Simulation summary

At the PET-OMAD-S (machine-learned potential) level, Zn4SiGe3N8 (space group P1, no. 1) (+1.2% uniaxial strain along [010]) shows an E(ε) − E(0) of 0.971 meV/atom and a uniaxial normal stress (compression negative) of 2.229 GPa.
At the DFT-PBE level, TeO2 (space group P43212, no. 96) (-0.8% biaxial strain in the (001) plane) shows an E(ε) − E(0) of 0.664 meV/atom and a direction-averaged in-plane stress σ_ip (positive for tension) of -0.566 GPa.
According to LDA+U, marcasite-type FeSe2 (+2% biaxial strain in the (010) plane, other dimensions held) has an E(ε) − E(0) of 11.56 meV/atom and a direction-averaged in-plane stress σ_ip (positive for tension) of 5.712 GPa.
At the MACE-MPA-0 (machine-learned potential) level, AuFeV6 (space group Pm-3, no. 200) (+2.4% shear strain between [110] and [001]) shows an E(ε) − E(0) of 1.372 meV/atom and a σ_shear of 1.368 GPa.
According to PBE+D3, AlGaPSb (space group P3m1, no. 156) (+3% biaxial strain in the (0001) plane, other dimensions held) has an E(ε) − E(0) of 18.43 meV/atom and a direction-averaged in-plane stress σ_ip (positive for tension) of 3.682 GPa.
According to r²SCAN+rVV10, Li6SiWTe8 (space group P-42m) (+1.6% biaxial strain in the (001) plane, other dimensions held) has an E(ε) − E(0) of 1.068 meV/atom and a direction-averaged in-plane stress σ_ip (positive for tension) of 0.303 GPa.
According to DFT-PBE, Pd2CaGe2 (space group I4/mmm, no. 139) (-1.5% biaxial strain in the (001) plane) (remark: doubtful) has an E(ε) − E(0) of 1.943 meV/atom.
According to SCAN, a freestanding sheet of Nb2PdS6 (+3.6% biaxial strain in its plane) has an E(ε) − E(0) of 28.64 meV/atom and an average in-plane stress (tensile positive) of 3.856 N/m.
According to rigid-ion Morse (force field), TiCaSiO5 (space group C2/c, no. 15) (+4.5% biaxial strain in the (100) plane) has an E(ε) − E(0) of 41.83 meV/atom and a direction-averaged in-plane stress σ_ip (positive for tension) of 11.52 GPa.
According to MACE-MPA-0 (machine-learned potential), AlB2P2As (space group P3m1, no. 156) (+3% biaxial strain in the (10-10) plane) has an E(ε) − E(0) of 10.34 meV/atom and a direction-averaged in-plane stress σ_ip (positive for tension) of 3.546 GPa.
At the PET-OMat-S (machine-learned potential) level, Pb6S3Se2Te (space group P2/m, no. 10) (-3% uniaxial strain along [100]) shows an E(ε) − E(0) of 3.599 meV/atom and a uniaxial normal stress (compression negative) of -1.274 GPa.
At the EAM (force field) level, CoFe3 (space group P4/mmm) (+0.75% biaxial strain in the (001) plane) shows an E(ε) − E(0) of 0.668 meV/atom and a direction-averaged in-plane stress σ_ip (positive for tension) of 1.258 GPa.
At the rigid-ion Morse (force field) level, Zr2BaSrO6 (space group P4/mmm, no. 123) (+4.5% shear strain between [001] and [100]) shows an E(ε) − E(0) of 6.987 meV/atom and a σ_shear of 3.423 GPa.
At the GFN1-xTB (tight binding) level, Ga5AlN6 (space group P3m1) (-0.5% uniaxial strain along [11-20]) shows an E(ε) − E(0) of 0.146 meV/atom and a uniaxial normal stress (compression negative) of -0.733 GPa.
According to PET-OMAD-S (machine-learned potential), AuSrSi3 (space group I4mm, no. 107) (+1.5% biaxial strain in the (001) plane) has an E(ε) − E(0) of 2.880 meV/atom and a direction-averaged in-plane stress σ_ip (positive for tension) of 1.752 GPa.
At the DFT-PBEsol level, Li3KGeO4 (space group P-1, no. 2) (-1.5% biaxial strain in the (001) plane, other dimensions held) shows an E(ε) − E(0) of 3.162 meV/atom and a direction-averaged in-plane stress σ_ip (positive for tension) of -2.571 GPa.
At the DFT-PBEsol level, a freestanding sheet of ordered Hf0.8Zr0.2Se2 (+1.2% biaxial strain in its plane) shows an E(ε) − E(0) of 2.848 meV/atom and an average in-plane stress (tensile positive) of 0.981 N/m.
At the DFT (LDA) level, Mo3InTe3 (space group P63/m) (+1.5% biaxial strain in the (0001) plane) shows an E(ε) − E(0) of 2.165 meV/atom and a direction-averaged in-plane stress σ_ip (positive for tension) of 0.945 GPa.
At the DFT-PBEsol level, NiCo3GeSi3 (space group R3, no. 146) (-2% biaxial strain in the (0001) plane) (remark: doubtful) shows an E(ε) − E(0) of 11.40 meV/atom.
At the SevenNet-l3i5+D3(BJ) (machine-learned potential) level, ordered SnS1.75Se0.25 (space group Pm, no. 6) (-1.5% uniaxial strain along [100]) shows an E(ε) − E(0) of 1.554 meV/atom and a uniaxial normal stress (compression negative) of -1.430 GPa.
According to Stillinger-Weber (force field), a sheet of WSSe (+1% biaxial strain in its plane) has an E(ε) − E(0) of 2.763 meV/atom and an average in-plane stress (tensile positive) of 1.454 N/m.
According to DFT-PBE, BiInO3 (space group Pnma) (+3% biaxial strain in the (001) plane, other dimensions held) has an E(ε) − E(0) of 20.20 meV/atom and a direction-averaged in-plane stress σ_ip (positive for tension) of 7.328 GPa.
According to SevenNet-l3i5 (machine-learned potential), SnZrBa2O6 (space group Fm-3m, no. 225) (+3.6% shear strain between [001] and [110]) has an E(ε) − E(0) of 5.137 meV/atom and a σ_shear of 3.052 GPa.
According to DFT-PBEsol, YLaO3 (space group P3m1, no. 156) (+2.4% biaxial strain in the (0001) plane) has an E(ε) − E(0) of 12.79 meV/atom and a direction-averaged in-plane stress σ_ip (positive for tension) of 5.660 GPa.